Simulation summary

Q: What does PBEsol give for LiZnSeH [R3̄m]?
A: The enthalpy of formation is -0.56 eV/atom.

Q: What does r²SCAN give for WTi₂Al₃ [Amm2] (+2.4% uniaxial strain along [001])?
A: The volume is 15.7 Å³/atom.

Task: estimate the PBEsol+DMFT result for beta-MoB [Cmcm] (+1% biaxial strain in the (100) plane).
Answer: largest lasting magnetic moment of any d shell in the paramagnetic regime 0.074 Bohr magnetons, max. instantaneous d moment 1.719 Bohr magnetons and m*/m_band 1.088

Task: estimate the PBEsol+SOC result for LaAgOSe [P4/nmm].
Answer: calculated lowest direct bandgap 1.104 eV

Task: estimate the r²SCAN result for SrTaSbO6 [P312] (remark: doubtful).
Answer: hole effective mass (harmonic mean over directions) 6.329 mₑ

Task: estimate the PET-OMat-S (machine-learned potential) result for MoCu₃S₄ [P4̄3m].
Answer: incompressibility 45 GPa

Task: estimate the r2SCAN+D3(BJ)-ATM result for C6H8FNTe2 [P41].
Answer: enthalpy of formation -0.03 eV/atom

Task: estimate the MS0 result for FeS₆F₂ [P1̄] (spins alternating (010) planes) (remark: doubtful: it includes the strain energy of another functional's geometry).
Answer: E − E_FM (reference started ferromagnetic) 2.00 meV per Fe atom